According to EAM (force field), Fe4 Pd1 Pt4 (space group I4/mmm) has an elastic Debye temperature of 281.6 K. At the DFT-PBEsol level, ordered RhAs0.5Sb0.5 (space group P21/c) shows an elastic Debye temperature of 321.7 K.